Calculated properties

With DFT-r2SCAN, we obtain for CmVS3 [Pnma] a calculated least direct gap of 0.44 eV.
Calculations on SrTi4As6O24 [R-3] with r2SCAN + SOC yield a valence spin splitting of 0.00 meV, a valence spin splitting coefficient α of 0.00 eV Å, a conduction spin splitting of 0.00 meV and a conduction spin splitting coefficient α of 0.00 eV Å.
Calculations on PuScCl5 [C2/c] with r2SCAN+rVV10 shifted to the HSE06 gap yield a refractive index at long wavelengths of 2.74, an electronic permittivity of 7.48, a refractive index at 589 nm of 1.62, a birefringence at long wavelengths of 0.835, a birefringence at 589 nm of 0.405 and an onset of direct absorption at 1 per μm of 0.67 eV.
With DFT-r2SCAN, we obtain for Ca2CuN2 [I4/mmm] a states at the Fermi level of 0.52 per eV per atom.
Calculations on B2Br4Cl2 [Pm] with r2SCAN+rVV10 yield an electrons per atom (filled shells, B 2p) of 2.1, an electrons per atom (filled shells, Br 4p) of 5.1, a band centre from the valence band top (filled shells, Br 4p) of -1.79 eV, an electrons per atom (filled shells, Cl 3p) of 5.2 and a band centre from the valence band top (filled shells, Cl 3p) of -2.69 eV.
With DFT-r2SCAN, we obtain for ZnCoLa [C2/m] a states at the Fermi level per eV per atom of its element (La 5d) of 0.86, a states at the Fermi level per eV per atom of its element (La 4f) of 0.097, a states at the Fermi level per eV per atom of its element (Co 3d) of 0.64 and a states at the Fermi level per eV per atom of its element (Zn 3d) of 0.011.
With DFT-r2SCAN, we obtain for Co4Pt5 [I4/mmm] a states at Fermi level with spin-orbit coupling of 0.65 per eV per atom and a cohesive energy with spin-orbit coupling of 5.01 eV/atom.
Calculations on In3Pd12Cr [P4/mmm] with DFT-r2SCAN yield a nearest neighbours (Cr–Pd) of 2.74 Å, a nearest neighbours (Pd–Pd) of 2.74 Å and a nearest neighbours (Pd–In) of 2.81 Å.